Compound  Symmetry  Case  Theory  Mean atomic volume [Å3/atom]
Pt2Te  P63/mmc, #194  -  r²SCAN-L  20.0
GaAl3N4  P-43m  +1.5% biaxial strain in the (001) plane  vdW-DF2  11.5
LiScAlBiO6  R3  -3% uniaxial strain along [1-100]  r²SCAN+SOC  10.8
Nb3HfTiTaSi4  Pm, #6  -  r2SCAN  16.0